Computed values

TiSiO4 [I4_1/a] by PBEsol -> calculated band gap 2.51 eV
AgTlSnCl5F [P1] by HSE06 -> calculated band gap 3.68 eV
KTiF5 [Immm], in the KZrF5 lattice by HSE06 -> calculated band gap 6.35 eV
Ni4LiCu [P2/m] by HSE06 -> calculated band gap 0.00 eV